a mean-field microkinetic model on rev-vdW-DF2 (worse than guessing on published processes) gives ruthenium thermal ALD on Ru(0001), metal precursor RuF5, co-reactant 1,3-C6H8 (1,3-cyclohexadiene) (doses: 10 Pa for 2 s then 100 Pa for 10 s, with 5 s purges, chd: 1,3-cyclohexadiene) (remark: this model missed its lab check; no growth of Ru; that may be false, as this functional puts deposition too far uphill) a net Ru growth per cycle (100 °C) of 0.00 atoms/nm², a net Ru growth per cycle (300 °C) of 0.00 atoms/nm² and a net Ru growth per cycle (400 °C) of 0.00 atoms/nm².